Calculated properties

We ran RPBE//r²SCAN+rVV10 on the reaction SiHSiH3(g) + H* → SiH2(SiH3)* (insertion in a surface bond) at a surface Ge atom next to Si on H-covered Si(001)-2×1 (2.36 nm² cell) (remark: not checked against measurements; a structure isn't fully relaxed) and found that its overall reaction energy, from the separated reactants to the product is -2.48 eV.
We ran hybrid DFT (HSE06) on Mn_i diffusion in monoclinic ZrO2 (P2_1/c) (path: the lowest for long-range travel along one line, charge +3) (remark: not checked against measurements) and found that its diffusion barrier is 2.70 eV.
When an O atom (bonded to 2 Ga and 1 Zn; 3.26 Å from the defect) at interstitial H (charge +1; as a hydroxyl; nearest metals Zn at 2.5 Å, In at 2.6 Å, Ga at 2.6 Å, Zn at 2.6 Å and Zn at 2.8 Å) in amorphous InGaZnO4 with a low mass density of 4.75 g cm⁻³ is calculated with DFT (r2SCAN) (remark: not checked against measurements; a learned potential made the glass; includes a lasting rearrangement of the glass; without the cell's charged background, about 0.2 eV higher per unit of positive charge; with the core hole its sign may differ), the initial-state ΔBE(O 1s) vs. the O mean in the defect-free film is 0.09 eV and the initial-state oxygen 1s core-electron binding energy minus that of the same atom without the defect is -0.12 eV.
We ran r²SCAN+rVV10 on the etch step ClF3(g) → ClF2 (near the surface, with no covalent bond to it) + F (on 1 S), where the ClF2 is held as an anion (ClF3 breaking its Cl-F bond) on monolayer WS2 (1.39 nm² slab model) (remark: not checked against measurements) and found that its E(TS) − E(adsorbed reactants) is 0.38 eV, its ETS (relative to separated reactants) is 0.01 eV, its Ea (reverse) is 0.32 eV and its overall Ea (max. rise from any state to a later state) is 0.38 eV.